Calculated properties

Compound; Case; Functional; Remark; Isotropic ⁴⁷Ti hyperfine coupling a [MHz]; Axial ⁴⁷Ti hyperfine coupling b (A∥ = a + 2b) [MHz]
anatase titania; substitutional iron impurity at the titanium site (Fe_Ti), charge -1, spin 5/2, about D2d symmetry, nucleus: Ti with 6 O at 1.90 to 2.00 Å, 3.03 Å from the atom with the most spin, mean of 4 alike; r²SCAN on HSE06 geometries; "hardly checked against measurements for such a metal; in a test radical the isotropic part was over 25% off the all-electron value"; -0.37; -0.17